Formula, Space group, Case, Method, Remark, Defect formation energy [eV]
ZrNCl (zirconium nitride chloride), -, "neutral N-site vacancy in a sheet, 24-atom simulation cell, with respect to the elemental phases", revTPSS, doubtful: it includes the strain energy of another functional's geometry, 3.14
Zr3Hf2N5, "C2/m, no. 12", "neutral Zr-site vacancy (site 1 of 2), 30-atom simulation cell, with respect to the elemental phases", revTPSS, doubtful: it includes the strain energy of another functional's geometry, 2.85
NiTiSi2, "Pmmn, no. 59", "neutral Ti-site vacancy, 32-atom simulation cell, with respect to the elemental phases", PET-OMat-S (machine-learned potential), -, 1.48
Hg (mercury), "P6/mmm, no. 191", "neutral O interstitial, 27-atom simulation cell, with respect to the elemental phases", MACE-MPA-0 (machine-learned potential), -, 0.08